Calculated properties

Within PET-OMat-S (machine-learned potential), ZrVO4 (P-4m2) is found to have a lowest zone-centre optic mode frequency (negative when imaginary) of -85.73 cm⁻¹.
Within PBE, KLaMoO4 (I4mm) is found to have a magnetization M of 0.21 μ_B/atom.